formula; symmetry; system; method; remark; result
B1 AlN; -; antisite aluminum on the nitrogen sublattice; r2SCAN with HSE06 band edges; further charges may be stable; unpaired electrons (charge +2) 0.00
InGaS3; Cmc21; Ga vacancy; r2SCAN+rVV10 with HSE06 band edges; further charges may be stable; "unpaired electrons (charge +3) 0.00; unpaired electrons (charge +1) 0.00; unpaired electrons (charge -1) 0.00; unpaired electrons (charge -2) 1; unpaired electrons (charge -3) 0.00"
CeHf3O8; P-1, triclinic; vacancy on the cerium sublattice; r2SCAN with HSE06 band edges; -; unpaired electrons (charge +4) 2
ScGa7N8; Cm, monoclinic; antisite gallium on the nitrogen sublattice, on the 2a site, fractional coordinates 0.69, 0, 0.0; r2SCAN with HSE06 band edges; further charges may be stable; unpaired electrons (charge +2) 2
GaNbO4; C2/m, monoclinic; vacancy on the oxygen sublattice, site multiplicity 4, Wyckoff letter i, coordinates 0.14, 0, 0.02; r2SCAN with HSE06 band edges; -; unpaired electrons (charge -2) 2
MgTa2O6; P42/mnm, tetragonal; vacancy on the tantalum sublattice; r2SCAN with HSE06 band edges; -; unpaired electrons (charge +1) 2
Cd5OS4; I-4m2; Co on Cd's site, site 4e at 0 0 0.22; r2SCAN with HSE06 band edges; further charges may be stable; unpaired electrons (charge +2) 5
MgTi2O2(PO4)2; P21/c, monoclinic; antisite titanium on the magnesium sublattice; r2SCAN with HSE06 band edges; further charges may be stable; unpaired electrons (charge 0) 2
Y2WO6; P212121, orthorhombic; antisite tungsten on the yttrium sublattice, on the 4a site, fractional coordinates 0.02, 0.1, 0.47; r2SCAN with HSE06 band edges; -; unpaired electrons (charge -1) 2
Na2PdO2; Immm, orthorhombic; vanadium-on-palladium substitution; r2SCAN with HSE06 band edges; -; unpaired electrons (charge -1) 2
LaV2O6(IO3); Pbcm, orthorhombic; native oxygen interstitial; r2SCAN with HSE06 band edges; -; unpaired electrons (charge +1) 1
Zn2SiO4-II; -; native silicon interstitial; r2SCAN with HSE06 band edges; -; "unpaired electrons (charge +4) 0.00; unpaired electrons (charge +3) 1; unpaired electrons (charge +2) 0.00; unpaired electrons (charge 0) 0.00"
2H-MoTe2; -; antisite tellurium on the molybdenum sublattice; r2SCAN+rVV10 with HSE06 band edges; -; unpaired electrons (charge -2) 0.00
clinopyroxene MgGeO3; -; iron-on-magnesium substitution, on the 4e position, fractional coordinates 0, 0.09, 0.25; r2SCAN with HSE06 band edges; -; unpaired electrons (charge +2) 4
ZnBr2; I41/acd, tetragonal; oxygen-on-bromine substitution, on the 16d position, fractional coordinates 0, 0.25, 0.0; r2SCAN+rVV10 with HSE06 band edges; -; unpaired electrons (charge +1) 0.00
hexagonal perovskite BaNiO3; -; antisite barium on the nickel sublattice; r2SCAN with HSE06 band edges; -; unpaired electrons (charge +2) 2
sulvanite-type Cu3TaS4; P-43m, cubic; magnesium-on-copper substitution; r2SCAN with HSE06 band edges; -; unpaired electrons (charge -1) 2